Simulation summary

crystal & space group & system & functional & remark & result \\
\hline
Sr$_{2}$Pd$_{3}$ & Cmce, #64 & - & MACE-MPA-0 (machine-learned potential) & without LO-TO splitting & highest optical phonon frequency at Γ 202 cm^-1 \\
Fe$_{4}$CoPd$_{2}$Ni & P4mm, #99 & - & PBEsol & - & isotropic aggregate V$_{S}$ 2.960 km s⁻¹; Debye temperature derived from elastic moduli 430.3 K \\
TaMoN & R3m, #160 & (11$\bar{2}$0)-oriented surface, 7.4 Å slab & rev-vdW-DF2 & - & workfunction 4.13 eV \\
AgCu$_{2}$BiF$_{8}$ & I422, #97 & neutral Ag$_{\mathrm{i}}$, 24 atoms/cell & SCAN+rVV10 & doubtful & calculated maximum bandgap in the neighbourhood of the Fermi energy 1.326 eV \\
SrFeO6I & P312 & (11-20) surface, 10.4 Å film & HSE06 & not the ground state; doubtful: two programs disagree under PBEsol & net magnetization 0.44 μB/atom \\
In$_{3}$Ga & Fmmm, #69 & - & PBEsol & doubtful: the k-mesh, or the interpolation on it, may be too coarse & length of lattice vector a 6.590 angstrom; unit-cell edge length b 6.600 angstrom; lattice parameter c 8.704 angstrom; avg. NN distance r$_{NN}$ 3.189 angstrom \\
rhombohedral K2NaSbCl6 & #146 & neutral K vacancy (V_K) (site 1 of 2), vs. pure elements, 30 atoms/cell & PET-OMat-S (machine-learned potential) & - & defect formation enthalpy ΔH$_{f}$ 3.96 eV \\
rhombohedral Po & - & (11$\bar{2}$0)-oriented surface, 11.9 Å slab & HSE12 & doubtful: it includes the strain energy of another functional's geometry & specific surface energy 0.40 J m⁻² \\